| Crystal | System | Functional | Remark | Segregation energy from the film's middle (negative if favorable) [eV per La] |
|---|---|---|---|---|
| a free-standing (001) film of 6 cation layers cut from antipolar orthorhombic (Pbca) Hf0.5Zr0.5O2 | indexed on a 10.0 × 5.2 × 5.1 Å cell, Hf and Zr in alternate planes, bare, doped with 1 La for Hf and 1 interstitial H per 53 Å² cell, dopants in the second cation layer | r2SCAN on r2SCAN+rVV10 geometries | the same calculation in r2SCAN+rVV10 missed its lab check; includes a rearrangement of a face with the dopants in the middle | -1.183 |